RPBE-D3//r2SCAN+rVV10 predicts that SO2 adsorbed on silicon (100)-(2×1) terminated with one Cl per dimer atom (coverage 0.85 per nm², reacted: 1 of its O on 1 Si, its S on 1 Si, inserted into a surface bond, and in the surface 1 Si-Si bond opened) (remark: not checked against measurements; other products may be lower) has a reactive adsorption energy from the gas (negative if exothermic) of 0.32 eV. RPBE-D3//r2SCAN+rVV10 predicts that trimethylsiloxy-functionalized α-cristobalite SiO2(101) (2.4 OSiMe3 and 2.4 OH per nm²) with adsorbed NO (coverage 0.61 per nm², reacted: CH3NO (with CH3 from the surface, on Si)) (remark: not checked against measurements; one of several forms of this termination; other products may be lower) has a reactive adsorption energy from the gas (negative if exothermic) of -0.77 eV.